1. Ni3Ti-type ZrPt3 (0001), 6.9 Å film: r²SCAN mean distance to the nearest neighbour 2.792 Å, distance between the film's outermost nuclei 4.578 Å, shortest distance between two atoms 2.773 Å
2. ringwoodite (magnesium orthosilicate), platinum-for-magnesium substitution, 1 in 16: MS1 net spin moment of the cell 1.999 μB, largest spin moment on one atom 1.263 μB
3. RbIn4 (space group I4/mmm), neutral In-on-Rb antisite, 25-atom cell, In-rich: PET-MAD-S 1.6 (machine-learned potential) formation energy 0.43 eV
4. BeCd2SeTe2 (space group Imm2), (010) surface, 8.5 Å film: TASK electron affinity 2.81 eV